CoNi2 (C2/m) | MEAM (force field) | lowest optical phonon at the zone centre (negative if imaginary): 143.3 cm⁻¹
(100)-oriented HfZrN surface (Cmmm), 15.0-Å-thick slab | DFT (PBEsol) | surface energy: 2.3 J/m²
SnSi₇C₈ (Cm), N_C defect (site 8 of 8), x_N = 6.25% | r2SCAN meta-GGA | lattice constant a: 21.22 Å | lattice constant b: 3.134 Å | lattice constant c: 5.438 Å | mean distance from the doped site to its 4 nearest neighbours: 1.950 Å | change in volume per atom: -0.434 %
LaY3Al4O12 (Im-3m) | MACE-MPA-0 (machine-learned potential) | volume: 10 Å³ per atom